First-principles data

DFT (r2SCAN) gives GaAl3N3P (space group Amm2) (at a pressure of 6 GPa) a lowest optical phonon frequency at Γ (imaginary shown as negative) of 103.8 cm-1.

rVV10 predicts that Ti5S2Se6Te2 (space group P3m1) ((0001) biaxial strain, ε = +2%) has a lowest optical phonon frequency at Γ (imaginary shown as negative) of 15.37 cm-1.

SOGGA gives ordered Mg0.5Cd0.5O (space group R3m) (at a pressure of 8 GPa) a lowest optical phonon frequency at Γ (imaginary shown as negative) of 59.34 cm-1.

hybrid DFT (HSE06) gives CuAsS (space group P-3m1) (on the lattice of CuAsSe) a lowest optical phonon frequency at Γ (imaginary shown as negative) of 54.63 cm-1.